DFT results

Formula; Space group; Theory; Remark; E_f [eV/atom]
CaZn₃O₄; C2/m; LDA; -; -2.0
MoRu₂Al; Fm-3m; PET-OMat-S (machine-learned potential); -; -0.3
InAuSe; P4/mmm; PBE; -; 0.1
CdHgZn₂S₄; Cm; PBE+D3(BJ); doubtful: it includes the strain energy of another functional's geometry; -0.6